triclinic La$_{6}$IrP$_{2}$Se$_{3}$ in P-1, no. 2, chlorine-on-selenium substitution (site 2 of 2), sublattice concentration 1/9
functional: SG4
density of states within about 0.4 eV of the Fermi level: 0.519 states/eV per atom

orthorhombic Ta$_{2}$MoVS$_{8}$ in Pmm2, no. 25, neutral sulfur-on-tantalum antisite (site 1 of 2), periodic cell with 24 atoms
functional: HSE06+D3(BJ)
density of states within about 0.4 eV of the Fermi level: 0.153 states/eV per atom
spin polarisation near the Fermi level: -5.10 %
net spin moment of the cell: 4.659 μB
largest spin moment on one atom: 1.494 μB